DFT results

Sn substitutional at the O site of freestanding single-layer SnO | dielectric-dependent range-separated hybrid r2SCAN (remark: a further charge may be stable) | most stable charge with Fermi level in mid gap: 0.00 e | highest stable charge: 2 e | lowest stable charge: -2 e
interstitial Mo inside the layer in free-standing monolayer 2H-MoTe2 | HSE06 | most stable charge with Fermi level in mid gap: 0.00 e | highest stable charge: 1 e | lowest stable charge: -1 e
F on S's site beside a vacancy of S in the same plane in free-standing monolayer 2H-MoS2 | dielectric-dependent range-separated hybrid r2SCAN | most stable charge with Fermi level in mid gap: 0.00 e | highest stable charge: 1 e | lowest stable charge: -1 e
cross-layer W_SeV_Se complex in suspended monolayer 2H-WSe2 | HSE06 | most stable charge with Fermi level in mid gap: 0.00 e | highest stable charge: 1 e | lowest stable charge: -1 e
a vacancy of S beside a vacancy of S across the layer in free-standing monolayer 2H-WS2 | rev-vdW-DF2 | most stable charge with Fermi level in mid gap: 0.00 e
substitutional Al on the B site (Al_B) in freestanding monolayer h-BN | HSE06 | most stable charge with Fermi level in mid gap: 0.00 e | highest stable charge: 0.00 e | lowest stable charge: -1 e
Na adatom on free-standing monolayer 2H-MoSe2 | r2SCAN+rVV10 | most stable charge with Fermi level in mid gap: 1 e
Ti_Pt defect in a free-standing 1T-PtSe2 monolayer | r2SCAN+rVV10 | most stable charge with Fermi level in mid gap: 0.00 e
single F adatom on a freestanding 1T-ZrS2 monolayer | r2SCAN+rVV10 | most stable charge with Fermi level in mid gap: -1 e
freestanding β-phase ZrNCl monolayer with one Zr atom replaced by Cl | dielectric-dependent range-separated hybrid r2SCAN | most stable charge with Fermi level in mid gap: -1 e | highest stable charge: 2 e | lowest stable charge: -2 e
interstitial Se atom located within the sheet of suspended monolayer InSe | rev-vdW-DF2 | most stable charge with Fermi level in mid gap: 0.00 e
Al adatom on free-standing phosphorene | HSE06 | most stable charge with Fermi level in mid gap: 1 e | highest stable charge: 1 e | lowest stable charge: -1 e